When W(Mo) Σ3 (111)/[1-10] symmetric tilt grain boundary, bcc W host with Mo at the boundary (W substitutional site, 2.0 Å off the boundary plane, 1 solute/0.70 nm²) is calculated with r2SCAN meta-GGA (remark: this method missed its lab check), the segregation energy ΔE_seg from a bulk W substitutional site (negative if bound) is -0.13 eV.